| Formula | Space group | Case | Theory | Result | observed |
|---|---|---|---|---|---|
| tau-AlMn | P4/mmm, No. 123 | - | LDA (VWN) | electronic DOS in a window of about ±0.2 eV centered on the Fermi energy 0.582 states/eV per atom; Fermi velocity averaged over the Fermi surface 4.425 10⁵ m/s; electron spin polarization in an energy window around EF -38.14 %; maximum atom-resolved spin moment 2.237 μ_B | AlMn (τ, P4/mmm): ordered moment = 1.94 μB (for Mn) |
| ordered W₀.₄Mo₀.₆ | C2/m, No. 12 | - | optB86b-vdW | electronic DOS in a window of about ±0.2 eV centered on the Fermi energy 0.580 states/eV per atom | - |
| FeNbSe₄ (iron niobium selenide) | P6̄m2, No. 187 | under biaxial strain of +2.4% in the (0001) plane | rev-vdW-DF2 | electronic DOS in a window of about ±0.2 eV centered on the Fermi energy 0.759 states/eV per atom; electron spin polarization in an energy window around EF -19.93 %; maximum atom-resolved spin moment 1.710 μ_B; ΔE vs. the undeformed cell 11.51 meV atom⁻¹; mean in-plane stress σ∥ (positive = tensile) 3.726 GPa | - |
| intermetallic IrRhCo₈ | P3m1, No. 156 | under biaxial strain of -0.75% in the (0001) plane | GGA-PBE | electronic DOS in a window of about ±0.2 eV centered on the Fermi energy 1.062 states/eV per atom; electron spin polarization in an energy window around EF -34.18 %; maximum atom-resolved spin moment 1.781 μ_B; ΔE vs. the undeformed cell 2.232 meV atom⁻¹; mean in-plane stress σ∥ (positive = tensile) -3.834 GPa | - |
| Mn₂AlC₂ (manganese aluminum carbide) | Cmmm, No. 65 | at the lattice parameters of Mn₂AlB₂ | LDA | electronic DOS in a window of about ±0.2 eV centered on the Fermi energy 0.582 states/eV per atom; electron spin polarization in an energy window around EF 16.19 %; maximum atom-resolved spin moment 1.339 μ_B | - |
| SrVS₃ (strontium vanadium sulfide) | P6₃/mmc, No. 194 | - | GGA-PBE | electronic DOS in a window of about ±0.2 eV centered on the Fermi energy 0.714 states/eV per atom; electron spin polarization in an energy window around EF 79.20 %; maximum atom-resolved spin moment 0.759 μ_B | - |
| AsCuMg₂P | P3m1, No. 156 | - | PBEsol+D3 | electronic DOS in a window of about ±0.2 eV centered on the Fermi energy 0.340 states/eV per atom | - |
| HfTi₃TaN₅ (hafnium titanium tantalum nitride) | R3m, No. 160 | - | GGA-PBEsol | electronic DOS in a window of about ±0.2 eV centered on the Fermi energy 0.381 states/eV per atom | - |